- butanal adsorbed on Co(0001), with a full layer of H in fcc hollows, coverage 1.19 per nm², intact: r2SCAN+rVV10 (remark: at best metastable, as a reacted form is lower in r2SCAN+rVV10) closest nonbonded contact between adsorbate H and surface Co 2.96 Å